[r2SCAN+rVV10] chalcopyrite magnesium silicon arsenide: net spin moment = 0.00 μ_B/atom
[DFT (r2SCAN)] LaNiSi2 in Cmcm, (131) surface, no spin: workfunction = 3.47 eV
[DFT (r2SCAN)] Ru5Al3 in Im-3m: incompressibility = 239 GPa
[DFT (r2SCAN)] RuLaGe in Pnma: V/N = 20.3 A^3/atom
[DFT (r2SCAN)] Ti31RhSc8N40 in P4/m: crystal density = 5.29 g/cm³, decomposition energy (negative if stable) = 44 meV/atom, cohesive energy = 6.59 eV per atom, electronic density of states at the Fermi level N(EF) = 0.38 per eV per atom
[DFT (r2SCAN)] NbSn2AlO6 in R3, (0001)-oriented surface: surface energy γ = 0.03 J/m^2
[py-sc-fermi, on r2SCAN's energies with HSE06's band edges] CdBeGe2As4 in Pc, put: acceptor, on: cation, density: saturated, kelvin: 300, level: hse06-edges (remark: or more): log₁₀(NA/cm⁻³) for all dissolved acceptor atoms = 20.7
[r2SCAN+rVV10] GeSi3 in Pmma, (001) surface: ionization potential = 4.78 eV
[DFT (r2SCAN)] CsTi3O3 in C2/m: ΔEf = -2.29 eV per atom
[r2SCAN+U] Cu2Mo2O7 in P-1: crystal density = 5.33 g/cm³, decomposition energy (negative if stable) = 28 meV/atom
[r2SCAN+rVV10] sodium trithiocarbonate in C2/c: crystal density = 2.06 g/cm³, decomposition energy (negative if stable) = 103 meV/atom, cohesive energy = 3.79 eV per atom
[DFT (r2SCAN)] Ba3Si2O7 in R-3c: net spin moment = 0.00 μ_B/atom
[DFT (r2SCAN)] Rh2Ni4FeMn in P4mm: largest atom-resolved magnetic moment = 3.61 μ_B, saturation magnetic polarisation Js = 1.27 T, abs(P(EF)) = 11 %, ferromagnetic stabilization energy relative to the lowest competing magnetic order = 17 meV per magnetic atom
[DFT (r2SCAN)] lithium orthotantalate in Pmn21, (010)-oriented surface: surface energy γ = 0.52 J/m^2
[DFT (r2SCAN)] Cr5FeMn2N8 in P4/mmm: shear modulus G = 163 GPa, Young's modulus of elasticity = 401 GPa
[DFT (r2SCAN)] Ag7MgAl7RuF32 in P1: V/N = 12.3 A^3/atom
[HSEsol] TiAl7Ba16GeSb7S40 in Cm: net spin moment = 0.00 μ_B/atom
[r2SCAN+rVV10] CdCaTl2F6 in Pmma: V/N = 16.6 A^3/atom
[hybrid DFT (HSE06)] Rb4MgMoN4 in I222: calculated E_gap = 2.84 eV
[r2SCAN+U] SrZnMnP2O8 in P-1: V/N = 12.2 A^3/atom
[hybrid DFT (HSE06)] Ti3Nd2O9 in P-3c1 (remark: 4f levels left out): calculated direct gap Eg^dir = 3.81 eV
[DFT (r2SCAN)] cobalt monogermanide in P-62m, (11-21)-oriented surface, non-spin-polarized: surface energy γ = 1.75 J/m^2
[DFT (r2SCAN)] CuAgO2 in R-3m: net spin moment = 0.00 μ_B/atom
[DFT (r2SCAN)] Zn44Ni35Ca in P-1: shear modulus G = 43 GPa, Young's modulus of elasticity = 117 GPa